DFT results

Q: What does r2SCAN+rVV10 give for the band of the Mo-O stretch of O bonded to three Mg and Mo (mixed with the skeletal bend at Mg bonded to six O; one mode per cell) at the reacting site after the step O-H* + MoO2Cl2 → O-MoO2Cl* + HCl on hydroxylated MgO(111), with 13.1 bridging OH per nm² (0.9 nm² cell) (remark: the product may have lower forms)?
A: The mean bond length ⟨r⟩ of the stretching bonds is 1.851 Å, the Cartesian force constant of the bonded pair projected onto the bond axis is 22.1 eV/Å² and the contribution of the assigned motion to the band is 58 %.

Task: estimate the harmonic transition-state theory on rev-vdW-DF2 result for loss of one F atom from adsorbed CF₃C(O)CC(CF₃)O to the surface, forming CF₂C(O)CC(CF₃)O* and F*, on Al-terminated CuAl₂(001) (θ phase) (remark: this method missed its lab check on barriers).
Answer: log10 of the forward rate coefficient in s⁻¹ at 200 °C 12.0, log10 of the forward rate coefficient in s⁻¹ at 300 °C 12.1, log10 of the forward rate coefficient in s⁻¹ at 400 °C 12.1 and log10 of the backward rate constant in site⁻¹ s⁻¹ at 300 °C and unit coverages -2.7

Task: estimate the transition-state theory on rev-vdW-DF2 on r2SCAN+rVV10 geometries result for one H2O molecule in amorphous organosilicate dielectric (SiCOH) containing one -CH3 group per silicon atom (simulated as Si₂₂C₂₂O₃₃H₆₆) (remark: not checked against measurements; the glass is a bond-switching model; uncertain by an order of magnitude or more; a real film may be far more permeable; in some cells a lower path may be missing).
Answer: decadic logarithm of the gas permeability coefficient in mol/(m s Pa), low-concentration limit, 200 °C, median of 5 model cells -15.0 and decadic logarithm of the gas permeability coefficient in mol/(m s Pa), low-concentration limit, 400 °C, median of 5 model cells -14.8

Task: estimate the harmonic transition-state theory on r2SCAN+rVV10//rev-vdW-DF2 result for C₂H₅* → C₂H₄* + H* on the Al-terminated Al₃Ti(110) surface (remark: the same calculation in rev-vdW-DF2 missed its lab check on barriers).
Answer: log10 of the forward rate coefficient in s⁻¹ at 200 °C -0.1, log10 of the forward rate coefficient in s⁻¹ at 300 °C 2.1, log10 of the forward rate coefficient in s⁻¹ at 400 °C 3.7 and log10 of the backward rate constant in site⁻¹ s⁻¹ at 300 °C and unit coverages 7.2

Task: estimate the r2SCAN+rVV10//rev-vdW-DF2 result for CH₂NH₂* → CH₂* + NH₂* on Si-terminated IrSi(011) (b < a < c) (remark: the same calculation in rev-vdW-DF2 missed its lab check).
Answer: activation energy from the adsorbed reactant 0.76 eV

Task: estimate the hybrid DFT (HSE06) result for wurtzite AlN with Si on 18.8% of the cation sites and compensating vacancies on 6.25% of the cation sites (stress-free, one quasi-random Al36Si9N48 cell).
Answer: static dielectric constant perpendicular to c at fixed strain 7.90 and static dielectric constant along c at fixed strain 9.76

Task: estimate the LAK on r2SCAN geometries result for a Ga atom (bonded to 5 O; 3.53 Å from the defect) at an O vacancy holding one H (charge -1; as H on metal; the missing O was bonded to 1 Ga and 2 Zn; nearest metals Zn at 1.3 Å, Zn at 1.6 Å, Ga at 1.7 Å, In at 3.1 Å and Zn at 3.5 Å) in amorphous InGaZnO4 of low density (5.24 g/cm³) (remark: such values missed their lab check; a learned potential made the glass; metals trap two of the electrons, and in HSE06 such forms are almost never as stable as charge +1).
Answer: C_Q(⁷¹Ga) -11.5 MHz

Q: What does scalar-relativistic Hartree-Fock give for a pair of neutral Ti and Tc atoms in vacuum (pair energy minus the sum of the isolated-atom energies, lowest state found) (remark: not checked against measurements)?
A: The pair potential V(r) at r = 0.6 Å is 919.6 eV, the pair potential V(r) at r = 0.7 Å is 532.4 eV, the pair potential V(r) at r = 0.8 Å is 302.9 eV, the pair potential V(r) at r = 0.9 Å is 176.1 eV, the pair potential V(r) at r = 1 Å is 105.2 eV and the pair potential V(r) at r = 1.1 Å is 63.93 eV.